| compound | symmetry | functional | result |
|---|---|---|---|
| CaRuVO₆ | P3̄1c, trigonal | DFT-r2SCAN | field gradient Vzz (O) 3.97 ×10²¹ V/m²; field gradient's asymmetry (O) 0.31; quadrupole coupling size (O) 2.46 MHz; highest NQR line (O) 0.723 MHz |
| SrCaCu2Ge2 | P-3m1 | DFT-r2SCAN | field gradient Vzz (Sr) -3.44 ×10²¹ V/m²; field gradient's asymmetry (Sr) 0.00; quadrupole coupling size (Sr) 25.4 MHz; highest NQR line (Sr) 4.23 MHz; field gradient Vzz (Ca) -0.81 ×10²¹ V/m²; field gradient's asymmetry (Ca) 0.00 |
| Ca₃Zn₃Al | C2/m, monoclinic | DFT-r2SCAN | field gradient Vzz (Al) -1.49 ×10²¹ V/m²; field gradient's asymmetry (Al) 0.89; quadrupole coupling size (Al) 5.27 MHz; highest NQR line (Al) 1.42 MHz |
| NH₄I₃ | Pnma, orthorhombic | r2SCAN+rVV10 | field gradient Vzz (N) -0.126 ×10²¹ V/m²; field gradient's asymmetry (N) 0.88; quadrupole coupling size (N) 0.062 MHz; highest NQR line (N) 0.061 MHz |
| CaFeCoC₂ | I4̄m2, tetragonal | DFT-r2SCAN | field gradient Vzz (Co) 1.37 ×10²¹ V/m²; field gradient's asymmetry (Co) 0.00; quadrupole coupling size (Co) 13.9 MHz; highest NQR line (Co) 2.98 MHz; field gradient Vzz (C) 1.02 ×10²¹ V/m²; field gradient's asymmetry (C) 0.61 |
| Sc5SeS5 | C2/m | DFT-r2SCAN | field gradient Vzz (Se) 1.46 ×10²¹ V/m²; field gradient's asymmetry (Se) 0.13 |
| Sc3BSb | Pm-3m | DFT-r2SCAN | field gradient Vzz (Sc) -12.5 ×10²¹ V/m²; field gradient's asymmetry (Sc) 0.00; quadrupole coupling size (Sc) 66.5 MHz; highest NQR line (Sc) 14.2 MHz; field gradient Vzz (B) 0.00 ×10²¹ V/m²; field gradient Vzz (Sb) 0.00 ×10²¹ V/m² |
| Co3TeO6 | R3 | r2SCAN+U | field gradient Vzz (Te) 0.49 ×10²¹ V/m²; field gradient's asymmetry (Te) 0.00 |
| Ca₂MgNi₃Ge₄ | P4̄m2, tetragonal | DFT-r2SCAN | field gradient Vzz (Ca) 1.29 ×10²¹ V/m²; field gradient's asymmetry (Ca) 0.14; quadrupole coupling size (Ca) 1.28 MHz; highest NQR line (Ca) 0.273 MHz; field gradient Vzz (Mg) -0.05 ×10²¹ V/m²; field gradient's asymmetry (Mg) 0.00 |
| LaPt₃Zn₂ | P6/mmm, hexagonal | DFT-r2SCAN | field gradient Vzz (La) 6.37 ×10²¹ V/m²; field gradient's asymmetry (La) 0.00; quadrupole coupling size (La) 31.7 MHz; highest NQR line (La) 6.80 MHz; field gradient Vzz (Zn) -6.66 ×10²¹ V/m²; field gradient's asymmetry (Zn) 0.00 |
| GdOs₂Al₂B | P4/mmm, tetragonal | DFT-r2SCAN | field gradient Vzz (Gd) -12.6 ×10²¹ V/m²; field gradient's asymmetry (Gd) 0.00; quadrupole coupling size (Gd) 387 MHz; highest NQR line (Gd) 193 MHz; field gradient Vzz (Al) -1.03 ×10²¹ V/m²; field gradient's asymmetry (Al) 0.00 |
| Ag₃I₂Cl | P3m1, trigonal | r2SCAN+rVV10 | field gradient Vzz (Cl) -2.56 ×10²¹ V/m²; field gradient's asymmetry (Cl) 0.00; quadrupole coupling size (Cl) 5.05 MHz; highest NQR line (Cl) 2.53 MHz |
| Cu3VTe3S | R3m | DFT-r2SCAN | field gradient Vzz (Cu) -1.51 ×10²¹ V/m²; field gradient's asymmetry (Cu) 0.03; quadrupole coupling size (Cu) 8.05 MHz; highest NQR line (Cu) 4.03 MHz; field gradient Vzz (V) -1.50 ×10²¹ V/m²; field gradient's asymmetry (V) 0.00 |
| Ba₄CoTi₂O₁₀ | Cmce, orthorhombic | r2SCAN+U | field gradient Vzz (Co) -14.0 ×10²¹ V/m²; field gradient's asymmetry (Co) 0.09; quadrupole coupling size (Co) 142 MHz; highest NQR line (Co) 30.4 MHz; field gradient Vzz (Ti) -0.48 ×10²¹ V/m²; field gradient's asymmetry (Ti) 0.80 |
| MnGa₄ | Im3̄m, cubic | DFT-r2SCAN | field gradient Vzz (Mn) 0.00 ×10²¹ V/m²; field gradient Vzz (Ga) -15.9 ×10²¹ V/m²; field gradient's asymmetry (Ga) 0.00; quadrupole coupling size (Ga) 65.7 MHz; highest NQR line (Ga) 32.8 MHz |
| EuAlH₅ | P2₁2₁2₁, orthorhombic | DFT-r2SCAN | field gradient Vzz (Eu) -2.64 ×10²¹ V/m²; field gradient's asymmetry (Eu) 0.34; quadrupole coupling size (Eu) 57.6 MHz; highest NQR line (Eu) 16.9 MHz; field gradient Vzz (Al) -1.95 ×10²¹ V/m²; field gradient's asymmetry (Al) 0.46 |